Simulation summary

With r2SCAN, we obtain for rhombohedral ordered In0.4Al0.6P in R-3m, #166 a ρ of 4.311 g/cc, an average distance from each atom to its closest neighbor of 2.574 Å, a length of lattice vector a of 3.697 Å, a unit-cell edge length c of 45.44 Å and a mean P-site bond distance (CN = 6) of 2.621 Å.
With PBEsol, we obtain for cubic TiIr2Al in Fm-3m, #225 a ρ of 13.52 g/cc, an average distance from each atom to its closest neighbor of 2.636 Å, a length of lattice vector a of 6.088 Å and a mean Ir-site bond distance (CN = 8) of 2.636 Å.
Calculations on RbRhSe2 in R3m with r2SCAN yield a ρ of 5.938 g/cc, an average distance from each atom to its closest neighbor of 2.739 Å, a length of lattice vector a of 3.866 Å, a unit-cell edge length c of 22.45 Å and a mean Se-site bond distance (CN = 3) of 2.539 Å.
Calculations on tetragonal CsBaSb in P4/nmm, #129 with r2SCAN yield a ρ of 4.066 g/cc, an average distance from each atom to its closest neighbor of 3.595 Å, a length of lattice vector a of 5.981 Å, a unit-cell edge length c of 8.951 Å and a mean Ba-site bond distance (CN = 4) of 3.490 Å.
Calculations on rhombohedral sodium bismuth sulfide in R-3m, #166 with r2SCAN yield a ρ of 5.144 g/cc, an average distance from each atom to its closest neighbor of 2.859 Å, a length of lattice vector a of 4.044 Å, a unit-cell edge length c of 20.25 Å and a mean S-site bond distance (CN = 6) of 2.881 Å.
Calculations on A15 V3Sn in Pm-3n, #223 (ε_[110] = -0.5%, uniaxial) with r2SCAN yield a ρ of 7.506 g/cc, an average distance from each atom to its closest neighbor of 2.539 Å, a distance from tin to the closest atom in its first coordination shell of 2.757 Å, a largest Sn–ligand distance in the first coordination shell of 2.760 Å and an average lateral strain of 0.224 %.
Calculations on TaNb2Ru in F-43m with r2SCAN yield a ρ of 11.70 g/cc, an average distance from each atom to its closest neighbor of 2.784 Å, a length of lattice vector a of 6.429 Å and a mean Nb-site bond distance (CN = 8) of 2.784 Å.
With r2SCAN, we obtain for rhombohedral FrYSe2 in R-3m, #166 a ρ of 5.832 g/cc, an average distance from each atom to its closest neighbor of 3.093 Å, a length of lattice vector a of 4.259 Å, a unit-cell edge length c of 25.56 Å and a mean Y-site bond distance (CN = 6) of 2.903 Å.
With r2SCAN, we obtain for rhombohedral BaPd2Zn in R-3m, #166 a ρ of 7.376 g/cc, an average distance from each atom to its closest neighbor of 2.759 Å, a length of lattice vector a of 4.449 Å and a mean Zn-site bond distance (CN = 6) of 2.612 Å.
Calculations on tetragonal BaPtZnGe2 in I-4m2, #119 with r2SCAN yield a ρ of 8.384 g/cc, an average distance from each atom to its closest neighbor of 2.738 Å, a length of lattice vector a of 4.409 Å, a unit-cell edge length c of 11.06 Å and a mean Zn-site bond distance (CN = 4) of 2.561 Å.
With r2SCAN, we obtain for Y2Se2Te in P-3m1 a ρ of 5.302 g/cc, an average distance from each atom to its closest neighbor of 2.905 Å, a length of lattice vector a of 4.608 Å, a unit-cell edge length c of 7.890 Å and a mean Se-site bond distance (CN = 4) of 2.845 Å.
Calculations on LaAuGaAl2 in Imm2 with r2SCAN yield a ρ of 7.370 g/cc, an average distance from each atom to its closest neighbor of 2.679 Å, a length of lattice vector a of 4.354 Å, a lattice parameter b of 4.406 Å, a unit-cell edge length c of 10.80 Å and a mean Au-site bond distance (CN = 5) of 2.559 Å.
With r2SCAN+D3(BJ), we obtain for rhombohedral Se4O9 in R-3, #148 a ρ of 4.675 g/cc, an average distance from each atom to its closest neighbor of 1.731 Å, a length of lattice vector a of 8.985 Å, a unit-cell edge length c of 14.02 Å and a mean Se–neighbor distance (4 nearest neighbors) of 1.882 Å.
Calculations on tetragonal MgCu2VTe4 in I-42m, #121 with r2SCAN yield a ρ of 5.219 g/cc, an average distance from each atom to its closest neighbor of 2.616 Å, a length of lattice vector a of 6.134 Å, a unit-cell edge length c of 12.05 Å and a mean V-site bond distance (CN = 4) of 2.605 Å.
Calculations on pyrite-type silicon dioxide with r2SCAN yield a ρ of 4.545 g/cc, an average distance from each atom to its closest neighbor of 1.816 Å, a length of lattice vector a of 4.445 Å and a mean Si-site bond distance (CN = 6) of 1.816 Å. In the lab, SiO2 (amorphous, fused quartz glass) shows a density of 2.2 g/cm³ (293 K).
Calculations on orthorhombic GaAl5P3Bi3 in Pmm2, #25 with r2SCAN yield a ρ of 5.008 g/cc, an average distance from each atom to its closest neighbor of 2.482 Å, a length of lattice vector a of 4.161 Å, a lattice parameter b of 12.68 Å, a unit-cell edge length c of 5.810 Å and a mean Bi-site bond distance (CN = 4) of 2.693 Å.
With r2SCAN, we obtain for rhombohedral ordered Cd0.2Zn0.8Se0.2Te0.8 in R3m, #160 a ρ of 5.588 g/cc, an average distance from each atom to its closest neighbor of 2.611 Å, a length of lattice vector a of 4.317 Å, a unit-cell edge length c of 53.20 Å and a mean Cd-site bond distance (CN = 4) of 2.777 Å.
Calculations on rhombohedral Ga3Al2NSb4 in R3m, #160 with r2SCAN yield a ρ of 4.937 g/cc, an average distance from each atom to its closest neighbor of 2.454 Å, a length of lattice vector a of 4.176 Å, a unit-cell edge length c of 51.05 Å and a mean N-site bond distance (CN = 4) of 2.319 Å.
With r2SCAN, we obtain for rhombohedral ordered AgMg0.5Hg0.5F3 in R-3, #148 a ρ of 6.740 g/cc, an average distance from each atom to its closest neighbor of 2.086 Å, a length of lattice vector a of 5.922 Å and a mean Ag-site bond distance (CN = 6) of 2.568 Å.
Calculations on monoclinic Pd3AlGa2O6 in C2/m, #12 with r2SCAN yield a ρ of 7.340 g/cc, an average distance from each atom to its closest neighbor of 1.943 Å, a length of lattice vector a of 5.016 Å, a lattice parameter b of 8.688 Å, a unit-cell edge length c of 6.267 Å and a β angle of the conventional unit cell of 105.5 °.
Calculations on orthorhombic BaCuInSn2 in Imm2, #44 with r2SCAN yield a ρ of 6.891 g/cc, an average distance from each atom to its closest neighbor of 2.844 Å, a length of lattice vector a of 4.783 Å, a lattice parameter b of 4.920 Å, a unit-cell edge length c of 11.33 Å and a mean Cu-site bond distance (CN = 5) of 2.680 Å.
Calculations on tetragonal Hf5ScRu4Ga2 in I4/mmm, #139 with r2SCAN yield a ρ of 11.89 g/cc, an average distance from each atom to its closest neighbor of 2.787 Å, a length of lattice vector a of 4.626 Å, a unit-cell edge length c of 19.33 Å, a mean Sc–neighbor distance (14 nearest neighbors) of 3.004 Å and a mean Hf–neighbor distance (14 nearest neighbors) of 3.006 Å.
Calculations on monoclinic GaBi3SeTe5 in Pm, #6 with r2SCAN+rVV10 yield a ρ of 7.223 g/cc, an average distance from each atom to its closest neighbor of 2.901 Å, a length of lattice vector a of 7.467 Å, a lattice parameter b of 4.200 Å, a unit-cell edge length c of 10.59 Å and a β angle of the conventional unit cell of 101.8 °.
Calculations on tetragonal ordered NiS0.5Te0.5 in P-4m2, #115 with r2SCAN yield a ρ of 6.206 g/cc, an average distance from each atom to its closest neighbor of 2.231 Å, a length of lattice vector a of 3.917 Å, a unit-cell edge length c of 4.831 Å and a mean Ni-site bond distance (CN = 2) of 2.143 Å.
With r2SCAN, we obtain for tetragonal CdIn2PbAs4 in I-42m, #121 a ρ of 6.025 g/cc, an average distance from each atom to its closest neighbor of 2.660 Å, a length of lattice vector a of 6.162 Å, a unit-cell edge length c of 12.32 Å and a mean Pb-site bond distance (CN = 4) of 2.718 Å.
With r2SCAN, we obtain for orthorhombic SrYAuSTe2 in Cmcm, #63 a ρ of 6.599 g/cc, an average distance from each atom to its closest neighbor of 2.765 Å, a length of lattice vector a of 4.313 Å, a lattice parameter b of 14.55 Å, a unit-cell edge length c of 10.59 Å and a mean Y-site bond distance (CN = 10) of 3.188 Å.
With r2SCAN, we obtain for tetragonal NbAu in P4/mmm, #123 a ρ of 13.82 g/cc, an average distance from each atom to its closest neighbor of 2.897 Å, a length of lattice vector a of 2.897 Å, a unit-cell edge length c of 4.149 Å and a mean Au-site bond distance (CN = 12) of 2.909 Å.
With r2SCAN, we obtain for orthorhombic ordered HgSe0.75S0.25 in Amm2, #38 a ρ of 7.377 g/cc, an average distance from each atom to its closest neighbor of 2.605 Å, a length of lattice vector a of 4.339 Å, a lattice parameter b of 10.63 Å, a unit-cell edge length c of 10.45 Å and a mean S–neighbor distance (4 nearest neighbors) of 2.595 Å.
Calculations on Mo3Al2GaSb3 in Fmm2 with r2SCAN yield a ρ of 8.382 g/cc, an average distance from each atom to its closest neighbor of 2.770 Å, a length of lattice vector a of 4.887 Å, a lattice parameter b of 14.66 Å, a unit-cell edge length c of 8.589 Å and a mean Al–neighbor distance (10 nearest neighbors) of 2.841 Å.
Calculations on orthorhombic NiAgC4N4 in Cmcm, #63 with r2SCAN+D3(BJ) yield a ρ of 2.811 g/cc, an average distance from each atom to its closest neighbor of 1.319 Å, a length of lattice vector a of 10.17 Å, a lattice parameter b of 10.24 Å, a unit-cell edge length c of 6.144 Å and a mean Ag–neighbor distance (4 nearest neighbors) of 2.112 Å.
Calculations on Ag4InSn3Sb4 in Pm with PBEsol yield a ρ of 8.321 g/cc, an average distance from each atom to its closest neighbor of 2.937 Å, a β angle of the conventional unit cell of 90.01 °, a mean In–neighbor distance (15 nearest neighbors) of 3.403 Å and a mean Sn–neighbor distance (15 nearest neighbors) of 3.408 Å.
With r2SCAN, we obtain for stannite BeCu2SnSe4 in I-42m a ρ of 5.508 g/cc, an average distance from each atom to its closest neighbor of 2.340 Å, a length of lattice vector a of 5.524 Å, a unit-cell edge length c of 11.28 Å and a mean Sn-site bond distance (CN = 4) of 2.591 Å.